Ba6IrCu [R-3, no. 148]; r²SCAN; μ0M 0.018 T; spin polarization at the Fermi level -12 %
Ni2Pt [Cmcm, no. 63]; r²SCAN; unscreened Drude plasma energy 5.86 eV; lowest principal unscreened plasma frequency 5.64 eV; −Re(ε)/Im(ε) at a wavelength of 633 nm 0.66; fraction of incident sunlight absorbed by an opaque specimen 27 %; fraction of daylight transmitted by a 10-nm-thick film 18 %; width of the hyperbolic region 0.00 eV
Cu3Ga7 [Im-3m, no. 229]; r²SCAN; 3d orbital population per Cu atom (occupied states) 9.7; EF-referenced center of mass of the occupied Cu 3d partial DOS -4.21 eV; 4s orbital population per Ga atom (occupied states) 1.2; EF-referenced center of mass of the occupied Ga 4s partial DOS -6.12 eV; 4p orbital population per Ga atom (occupied states) 2.0; EF-referenced center of mass of the occupied Ga 4p partial DOS -4.23 eV
La3In2Al [P-3m1, no. 164]; r²SCAN; mean Bader basin volume V_Bader of La 26.1 Å^3; mean Bader basin volume V_Bader of In 34.5 Å^3; mean Bader basin volume V_Bader of Al 32.5 Å^3
orthorhombic holmium ferrite; r²SCAN+U (remark: 4f moments left out); fractional change in magnetic moment per fractional change in volume 0.12; bulk modulus of elasticity 198 GPa
Mg3InSn2 [Cmmm, no. 65]; r²SCAN; mean net atomic charge of Mg from Bader analysis 1.46 e; mean net atomic charge of In from Bader analysis -1.23 e; mean net atomic charge of Sn from Bader analysis -1.57 e
AgSiTeO6 [C2/c]; r²SCAN; Néel temperature TN 67 K; T_MFA 107 K; Curie–Weiss temperature -80 K; spin wave (SW) bandwidth WSW 62 meV; speed of the fastest magnons 46 km/s; minimum spin-wave velocity 16 km/s
Rh2TiGa [Fm-3m, no. 225]; r²SCAN; mean Bader basin volume V_Bader of Rh 17.6 Å^3; mean Bader basin volume V_Bader of Ti 9.0 Å^3; mean Bader basin volume V_Bader of Ga 12.0 Å^3
KAl2Br8 [P-1, no. 2]; HSE; theoretical band gap 1.62 eV
rubidium bismuth double molybdate (RbBiMo2O8) [P21/c, no. 14]; r²SCAN; density-of-states mass of conduction electrons 5.8 m₀; Nc at 300 K 3.5e+20 cm^-3; energy separation to the next conduction band 0.00 eV; hole effective mass 2.9 m₀; mdh* 5.4 m₀; 300 K effective density of valence-band states NV 3.1e+20 cm^-3
IrPd2Zn4 [I4/mmm, no. 139]; r²SCAN; theoretical band gap 0.00 eV
ZnCl2 [Pna21]; r²SCAN+rVV10 shifted to the HSE06 gap; n(0) 1.75; high-frequency dielectric constant ε∞ 3.07; n at 589 nm 1.78; long-wavelength Δn 0.006; optical birefringence at 589 nm 0.006; Abbe value 43 [expt.: ZnCl2 (α, I-42d): refractive index 1.687 (at 589 nm, lower of two principal indices)]
LaRuH5 [Immm, no. 71]; r²SCAN; splitting of the top two valence bands 0.42 eV
Cr2FeGeN [Pmm2, no. 25]; r²SCAN + spin-orbit coupling; orbital moment μL of Fe for spins parallel to the a axis 0.065 Bohr magnetons; μ_orb of Fe (spins ∥ b) 0.038 Bohr magnetons
KTe3O6F [R-3]; HSE; theoretical band gap 4.47 eV
W3(PO4)2(P2O7)3 [P-3c1, no. 165]; r²SCAN+rVV10; formation energy from the elements -2.16 eV/atom